DFT (PBE) predicts that monoclinic Co2 Ir1 in C2/c, No. 15 (remark: doubtful) has a magnetic moment per atom of 1.1 Bohr magnetons per atom.

DFT (PBEsol) predicts that L10 PtPd (-1.5% biaxial strain in the (001) plane) has an a-axis lattice constant of 2.710 Å, a unit-cell parameter c of 3.983 Å, a mass per unit volume of 17.11 g/cm^3, a ⟨d<sub>NN</sub>⟩ of 2.710 Å, a shortest Pt–neighbor distance in the first coordination shell of 2.710 Å and a maximum first-shell Pt–neighbour separation r<sub>max</sub> of 2.764 Å.